Computed values

The reaction O-H* + O-SnBr3* → (O)2SnBr2* + HBr (later ligand exchange; following O-H* + SnBr4 → O-SnBr3* + HBr; the grafted Sn is bonded to one O of the surface) on amorphous SiO2 with 4.1 OH per nm² (1.45 nm² cell) was studied in rev-vdW-DF2//r²SCAN+rVV10 (remark: r2SCAN+rVV10 missed its lab check on barriers; one patch of a glass that a learned potential made), where its activation energy equals 1.25 eV, its backward barrier from the adsorbed products equals 0.34 eV and its ΔE‡_overall, largest rise from any state to a subsequent one, desorption step included equals 1.25 eV.

Within RPBE//r²SCAN+rVV10, the etch step (*Ge)(*GeF)2GeF + H2O(g) → (*Ge)(*GeF)GeF(OH) + *GeHF (H2O breaking the Ge-Ge chain bond) on Ge(110), with one F on each top Ge atom (1.36 nm² cell) (remark: r2SCAN+rVV10 missed its lab check on barriers) is found to have an activation energy E_a with respect to the adsorbed reactant state of 2.00 eV, a transition-state energy relative to the separated reactants of 1.88 eV and an activation energy of the reverse reaction of 0.61 eV.